Calculated properties

* Ge, C<sub>Ge</sub>–Bi<sub>Ge</sub> pair, at the measured lattice, charge -1, atom: Ge with 1 C at 1.98 Å and 3 Ge at 2.43 to 2.52 Å, 2.0 Å from the defect: r²SCAN ΔSCF (remark: such values missed their lab check; one k-point can split like atoms by about 0.3 eV) E<sub>B</sub>(Ge 2p) − E<sub>B</sub>(Ge 2p, perfect crystal) -0.01 eV, initial-state component of the germanium 2p XPS chemical shift, referenced to the defect-free host -0.07 eV, final-state term of the Ge 2p CLS (referenced to the defect-free bulk) 0.06 eV
* rutile GeO2 in P42/mnm, Ni on Ge's site, charge 0, atom: Ge with 6 O at 1.87 to 1.91 Å, 2.9 Å from the defect: PBEsol ΔSCF on r²SCAN geometries (remark: such values missed their lab check) E<sub>B</sub>(Ge 2p) − E<sub>B</sub>(Ge 2p, perfect crystal) -0.17 eV
* corundum (Al<sub>2</sub>O<sub>3</sub>), Ge<sub>Al</sub>–C<sub>Al</sub> pair, charge 0, atom: Ge with 6 O at 1.86 to 1.94 Å, part of the defect: PBEsol ΔSCF on r²SCAN geometries (remark: such values missed their lab check) Ge 2p core-level binding energy shift relative to substitutional Ge on the Al site in charge state +1 -1.00 eV